Simulation summary

crystal  symmetry  system  theory  remark  net spin moment [μB per atom]
VBr2  P-3m1  -  PBEsol  not the ground state  1.00
Cs4GaVAs4  I222  -2.4% biaxial strain in the (010) plane  PBEsol  -  0.00